Calculated properties

Compound; Symmetry; System; Theory; Result
B20 RuSi; -; tellurium substitutional on silicon (Te_Si); r2SCAN; "Q_Bader(Te), q = +2 0.30 e; Q_Bader(Te), q = +1 0.28 e; Q_Bader(Te), q = 0 0.26 e"
zincblende GaSb; F4̄3m; tellurium substitutional on antimony (Te_Sb); r2SCAN+rVV10; Q_Bader(Te), q = +1 -0.53 e
2H-Se₂W; P6₃/mmc; tellurium substitutional on selenium (Te_Se); r2SCAN+rVV10; Q_Bader(Te), q = 0 -0.22 e
3C-SiC; F-43m; Te on C's site; r2SCAN; "Q_Bader(Te), q = +2 -1.36 e; Q_Bader(Te), q = +1 -1.34 e"